(Al, F) co-substituted perovskite SrTiO3 (1 Al on Ti sites and 1 F on O sites per 4 formula units) (lowest arrangement found, stress-free, space group P4, pseudocubic axes a ≤ b ≤ c) was studied in GGA-PBEsol (remark: the same calculation in r2SCAN+rVV10 missed its lab check; the cell is polar, so this may be a frozen ferroelectric's response; omits the quantum motion that keeps real SrTiO3 non-polar), where its soft-mode frequency along a equals 31 cm-1, its soft-mode frequency along b equals 31 cm-1, its soft-mode frequency along c equals 96 cm-1, its soft-mode share of the ionic permittivity along a equals 0.11, its soft-mode share of the ionic permittivity along b equals 0.11 and its soft-mode share of the ionic permittivity along c equals 0.36.

Within scalar-relativistic r2SCAN, the Na–Mn pair (neutral atoms, isolated) (lowest electronic state found, spin-unrestricted) is found to have a net number of unpaired spins (0.15 Å apart) of 2, a net number of unpaired spins (0.2 Å apart) of 2, a net number of unpaired spins (0.25 Å apart) of 2, a net number of unpaired spins (0.3 Å apart) of 2, a net number of unpaired spins (0.35 Å apart) of 2 and a net number of unpaired spins (0.4 Å apart) of 2.

A Ga atom (bonded to 4 O at 1.80 to 1.95 Å) in amorphous multicomponent oxide with In, Ga and Zn cations in a mole ratio of 2:1:1 (defect-free, quenched sample 7) was studied in LAK on r2SCAN geometries (remark: such values missed their lab check; a learned potential made the glass), where its quadrupole coupling C_Q of ⁷¹Ga equals -24.2 MHz.

The reaction Si-CH3 + HF → Si-F + CH4 of one molecule with one Si-CH3 bond in hydrogenated amorphous silicon carbide (SiC:H) with 42% H (modelled as Si40C44H60) (at one 1.88 Å bond picked as typical, with the attacked Si bonded to 1 H and 3 C, and the leaving C to 3 H and 1 Si at angles of 109°, 111° and 115° to the bond) was studied in r2SCAN on r2SCAN+rVV10 geometries (remark: not checked against measurements; the glass is a bond-switching model), where its energy of the molecule beside the bond before it reacts (relative to the free gas and the empty glass) equals 0.28 eV.

Within ωB97M-V//r2SCAN+rVV10, adsorption structure of MoOCl4 on dehydrated a-SiO2 bearing 1.4 free OH nm⁻² and strained, surface-exposed silicon atoms (coverage 0.69 per nm², intact) (remark: the same calculation in r2SCAN+rVV10 missed its lab check; one small patch, and a learned potential made the glass; the surface is metastable, as it has a lower form; at best metastable, as a reacted form is lower in r2SCAN+rVV10) is found to have an adsorption energy (negative if bound) of -0.88 eV.

Within transition-state theory on rev-vdW-DF2//r2SCAN+rVV10, dicarbonyl(cyclopentadienyl)cobalt adsorbed on a full inhibitor layer of (dimethylamino)trimethylsilane (bound by SiMe3(NMe2) → SiC5H14N* + ½ H2; 1.9 per nm²) on clean Ru(0001) surface (1.57 nm² cell, gas at 10 Pa) (remark: not checked against measurements; it binds more strongly between the inhibitors; with estimated vibrations) is found to have a log10 of the equilibrium fractional coverage by the intact molecule, ignoring reactions (250 °C) of -10.8.

An O atom (bonded to 1 In, 2 Ga and 1 Zn; 3.40 Å from the defect) at an O vacancy holding two H (charge 0; as two H on metals; the missing O was bonded to 2 In, 1 Ga and 1 Zn; nearest metals Zn at 1.9 Å, In at 2.2 Å, Ga at 2.3 Å, In at 2.6 Å and Zn at 3.1 Å) in amorphous multicomponent oxide with In, Ga and Zn cations in a mole ratio of 2:1:2 was studied in r²SCAN (remark: not checked against measurements; a learned potential made the glass; includes a lasting rearrangement of the glass; with the core hole its sign may differ), where its initial-state O 1s binding-energy shift (relative to its element's mean in the defect-free film) equals 0.27 eV and its initial-state O 1s binding-energy shift (relative to the same atom without the defect) equals 0.08 eV.

free-standing 2H-WTe2 monolayer with an W interstitial inside the layer was studied in r2SCAN+rVV10 (remark: such values missed their lab check), where its transition level above valence band (-1/-2) equals 1.76 eV, its transition level below conduction band (-1/-2) equals -0.59 eV and its transition level relative to the vacuum level (-1/-2) equals -3.11 eV.

Within HSE06 on r2SCAN geometries, an O atom (bonded to 3 Ga; 1.80 Å from the defect) at an O vacancy holding two H (charge +2; as one H on metal and a hydroxyl; the missing O was bonded to 3 Ga; nearest metals Ga at 1.8 Å, Ga at 1.8 Å, Ga at 2.6 Å, Ga at 3.1 Å and Ga at 3.5 Å) in amorphous Ga2O3 (a-Ga2O3) (remark: such values missed their lab check; a learned potential made the glass; the sign means little, as η is near 1) is found to have a quadrupole coupling C_Q of ¹⁷O of 4.06 MHz.

Within HISS, a substitutional nitrogen impurity (N_O) in an amorphous oxide of In and Zn in the atomic ratio 1:1 (at an O site originally bonded to Zn at 1.86 Å, Zn at 1.88 Å, In at 2.07 Å) (remark: a learned potential made the glass; not checked against measurements, and a related check on crystals missed; a single hole may be bound too weakly; one site in one model) is found to have a transition level below conduction band (+1/0) of 1.48 eV, a transition level below conduction band (0/-1) of 0.36 eV, a transition level above valence band (+1/0) of 1.28 eV and a transition level above valence band (0/-1) of 2.40 eV.

Within DFT-LDA, wurtzite AlN with Mg on 25% of the cation sites and Zr on 25% of the cation sites, with the dopants filling adjacent basal planes in turn (stress-free, Al24Mg12Zr12N48 cell, single domain) (remark: not checked against measurements) is found to have a piezoelectric constant e33 of 1.71 C/m², a piezoelectric constant e31 of -0.55 C/m², a piezoelectric constant e15 of -0.48 C/m² and a piezoelectric constant e31,f of a clamped film of -1.50 C/m².

Zr on Cd's site in wurtzite CdS in P63mc was studied in r2SCAN+rVV10, where its Bader charge of the Zr atom (defect charge +2) equals 2.16 e.